Simulation summary

crystal; space group; case; functional; remark; result; observed
Al2B2N3Sb; Amm2; under 8 GPa pressure; RPBE; -; electronic density of states near the Fermi level (within about 0.2 eV) 0.163 states/eV per atom; -
TiWO4; I-4m2; +1.2% shear deformation between [100] and [001]; LDA; -; electronic density of states near the Fermi level (within about 0.2 eV) 0.328 states/eV per atom; -
NbBGe2; P3m1; lattice fixed to that of VBGe2; LDA; -; electronic density of states near the Fermi level (within about 0.2 eV) 0.063 states/eV per atom; -
NiMo3Ti2; Cm; under 6 GPa pressure; PBE; -; electronic density of states near the Fermi level (within about 0.2 eV) 1.113 states/eV per atom; -
CoRuSi4; P4/mmm; -; PBEsol; -; electronic density of states near the Fermi level (within about 0.2 eV) 0.417 states/eV per atom; -
Cd3SeTe2; P-3m1; -; WC; -; electronic density of states near the Fermi level (within about 0.2 eV) 0.340 states/eV per atom; -
ordered Co2Ti0.5Zr0.5Si2; C2/m; -; PBEsol; -; electronic density of states near the Fermi level (within about 0.2 eV) 0.521 states/eV per atom; -
Pd3CoGeSi3; Pm; -; PBEsol; -; electronic density of states near the Fermi level (within about 0.2 eV) 0.300 states/eV per atom; -
FeNi; Fmmm; -; optB86b-vdW; -; "electronic density of states near the Fermi level (within about 0.2 eV) 0.915 states/eV per atom; spin polarization P close to the Fermi level -47.53 %; largest on-site spin moment 2.555 Bohr magnetons"; Fe0.5Ni0.5 (alloy, Fm-3m): ordered moment = 2.6 μB (for Fe, neutron diffraction and magnetometry)
Ag3V; Pm-3m; uniaxially strained by +1% along [111]; LDA; -; "electronic density of states near the Fermi level (within about 0.2 eV) 0.776 states/eV per atom; mean magnitude of the group velocity on the Fermi surface 3.231 10⁵ m/s; spin polarization P close to the Fermi level 33.02 %; largest on-site spin moment 2.627 Bohr magnetons"; -
Ti4CdP4S; I4/mmm; under 8 GPa pressure; PBE; -; electronic density of states near the Fermi level (within about 0.2 eV) 0.635 states/eV per atom; -
Pd6GeSi2; P-62m; +2% biaxial strain in the (0001) plane; PBE; -; electronic density of states near the Fermi level (within about 0.2 eV) 0.210 states/eV per atom; -
Mo4TaTi; P2/m; (001) in-plane biaxial strain of +0.75%; revPBE; -; electronic density of states near the Fermi level (within about 0.2 eV) 0.794 states/eV per atom; -
Zr5C2N3; C2/m; [100] axis strained by +1.5%, remaining dimensions unchanged; r2SCAN; -; "electronic density of states near the Fermi level (within about 0.2 eV) 0.271 states/eV per atom; E(ε) − E(0) 3.949 meV per atom; longitudinal stress in uniaxial tension (+) or compression (−) 6.863 GPa"; -
Mn3C; Cmcm; at 6 GPa; LDA; doubtful; electronic density of states near the Fermi level (within about 0.2 eV) 1.085 states/eV per atom; -
WTaAs2Cl2; P-6m2; -; r²SCAN+D3(BJ); -; electronic density of states near the Fermi level (within about 0.2 eV) 0.538 states/eV per atom; -